DFT results

Compound, Space group, Functional, Remark, Result
Y4Ga2O, I4/mmm, r²SCAN, -, G-modulus 52 GPa; modulus of elasticity 127 GPa
B1 MgO(100)/cubic antiperovskite Na3OCl(100) heterojunction, -, r2SCAN+rVV10 with HSE06 band edges, -, VBM of the film relative to the substrate -0.426 eV; CBM of the film relative to the substrate 2.61 eV
"orthorhombic SiSe2(100) grown on cubic MgAl2O4(111), fit 2", -, r2SCAN+rVV10, -, interface separation energy 0.486 J/m^2; d_min (film–substrate) 2.45 angstrom; interface dipole potential step ΔV 0.237 eV
"Zn0.1875Cd0.8125Se/Zn0.375Cd0.25Mg0.375S0.0625Se0.8125Te0.125 interface, (001) orientation, at the in-plane lattice constant of InP", -, HSE06+SOC, -, CBM of the second layer relative to the first layer 0.616 eV; VBM of the first layer relative to the second layer 0.0340 eV; theoretical energy gap of the first layer 1.46 eV; theoretical energy gap of the second layer 2.11 eV
TiN on top of GaP(110), -, r²SCAN, -, interface energy per unit area 1.91 J/m^2
B2 SmRh(100) grown on tetragonal CaO2(001), -, r2SCAN+rVV10, -, d_min (film–substrate) 2.13 angstrom; interface dipole potential step ΔV 0.210 eV
orthorhombic FeP2(101) grown on cubic GaAs(100), -, r2SCAN+rVV10, -, d_min (film–substrate) 2.33 angstrom
orthorhombic Cu3Ge(100) grown on α-W(110), -, r2SCAN+rVV10, -, interface separation energy 3.88 J/m^2; d_min (film–substrate) 2.48 angstrom; work function of the film minus that of the substrate -0.130 eV
orthorhombic SrZrO3(101)/cubic Si(100) heterojunction, -, r2SCAN+rVV10 with HSE06 band edges, -, VBM of the film relative to the substrate -3.43 eV; CBM of the film relative to the substrate 0.760 eV
P63/mmc PtSn(10-10) on P63/mmc AgAlO2(10-10), -, r2SCAN+rVV10, -, d_min (film–substrate) 2.12 angstrom; interface dipole potential step ΔV 0.336 eV
α-NaFeO2-type KBiS2(10-14) grown on cubic SrS(100), -, r2SCAN+rVV10, -, interface separation energy 0.872 J/m^2; d_min (film–substrate) 2.91 angstrom; interface dipole potential step ΔV 0.429 eV
monolayer HfS2/Ti2CCl2, -, r2SCAN+rVV10 with HSE06 band edges, "this method failed a lab check: a barrier's change between two contacts, against spectra", ΦBn 0.253 eV; ΦBp 1.80 eV
P63/mmc BN(0001) on C2/c MgGeO3(110), -, r2SCAN+rVV10 with HSE06 band edges, -, VBM of the film relative to the substrate 1.31 eV; CBM of the film relative to the substrate 2.24 eV
"face-centered cubic Pt(110) grown on tetragonal Zr5Te4(100), fit 2", -, r2SCAN+rVV10, -, interface separation energy 3.68 J/m^2; d_min (film–substrate) 2.62 angstrom; work function of the film minus that of the substrate 2.01 eV
Mo2C(101) (ζ-Fe2N type) with an In(101) overlayer, -, r2SCAN+rVV10, -, work of interfacial separation per unit area 2.44 J/m^2; adhesion work (no more than twice the surface energy of the metal) 1.03 J/m^2; wetting angle θ 0 degrees; interfacial spacing d 1.86 angstrom
I-42d CdGeAs2(110) on P63mc BeO(10-10), -, r2SCAN+rVV10 with HSE06 band edges, -, VBM of the film relative to the substrate 3.88 eV; CBM of the film relative to the substrate -5.26 eV
Fm-3m SnF3(100) on Fm-3m LiI(100), -, r2SCAN+rVV10 with HSE06 band edges, -, VBM of the film relative to the substrate -1.96 eV; CBM of the film relative to the substrate -2.95 eV
rhombohedral Bi(0001) grown on tetragonal TaMoN(001), -, r2SCAN+rVV10, -, interface separation energy 0.753 J/m^2; d_min (film–substrate) 2.95 angstrom; work function of the film minus that of the substrate 1.21 eV
Lu on top of CdSe(10-10), -, r2SCAN with HSE06 band edges, this method failed a lab check: a barrier's change between two contacts on one III–V crystal; this method failed a lab check: a barrier's change between two nitrides or other such compounds on Si or Ge, ΦBn -0.458 eV; ΦBp 1.87 eV
monolayer PbO stacked on monolayer MoSeTe, -, r2SCAN+rVV10, -, areal binding energy 13.0 meV/Å^2; vdW gap width 3.89 angstrom; potential step due to the interface dipole -0.0770 eV
Cmcm CaAg(001) on Fm-3m CaF2(111), -, r2SCAN+rVV10 with HSE06 band edges, this method failed a lab check: a barrier's change between two metals on one substrate, ΦBn 2.05 eV; ΦBp 7.44 eV
"LaAlO3/SrSn0.25Ti0.75O3 interface, (001) orientation, at the in-plane lattice constant of NaTa0.75Nb0.25O3", -, a dielectric-dependent hybrid+SOC, this method failed a lab check: barrier for electrons, CBM of the second layer relative to the first layer -1.67 eV
"cubic K2Pt(110) grown on cubic Si(110), fit 2", -, r2SCAN+rVV10, -, interface separation energy 1.66 J/m^2; d_min (film–substrate) 2.37 angstrom; interface dipole potential step ΔV -2.65 eV
NiSi on top of Cd2SeTe(110), -, r2SCAN with HSE06 band edges, this method failed a lab check: a barrier's change between two contacts on one III–V crystal; this method failed a lab check: a barrier's change between two nitrides or other such compounds on Si or Ge, ΦBn -0.0446 eV; ΦBp 1.14 eV
orthorhombic Ag2SO4(011) grown on cubic ZnAl2O4(110), -, r2SCAN+rVV10, -, interface separation energy 1.50 J/m^2; d_min (film–substrate) 1.89 angstrom; interface dipole potential step ΔV -1.02 eV
orthorhombic Ca3VN3(010) grown on cubic Si(111), -, r2SCAN+rVV10, -, d_min (film–substrate) 1.77 angstrom
hexagonal NbN(10-11)/zircon-type TaBO4(100) Schottky contact, -, r2SCAN+rVV10 with HSE06 band edges, this method failed a lab check: a barrier's change between two metals on one substrate, ΦBn 1.20 eV; ΦBp 4.10 eV
Pm-3m TmTl(110) on F-43m ZnTe(110), -, r2SCAN+rVV10, -, d_min (film–substrate) 2.73 angstrom; interface dipole potential step ΔV -0.428 eV
tetragonal CuAl2(101) grown on tetragonal K2HgO2(001), -, r2SCAN+rVV10, -, d_min (film–substrate) 3.29 angstrom; interface dipole potential step ΔV 1.66 eV
"TiSi2(001) (Fddd) grown on hexagonal Ru(10-11), fit 4", -, r2SCAN+rVV10, -, interface separation energy 5.51 J/m^2; d_min (film–substrate) 2.34 angstrom; work function of the film minus that of the substrate -1.11 eV
hexagonal Hf(0001) grown on tetragonal CdSiAs2(110), -, r2SCAN+rVV10, this method failed a lab check: work of separation, interface separation energy 2.76 J/m^2
orthorhombic InI(001) grown on cubic La2O3(110), -, r2SCAN+rVV10, -, interface separation energy 0.751 J/m^2; d_min (film–substrate) 2.14 angstrom; interface dipole potential step ΔV 2.25 eV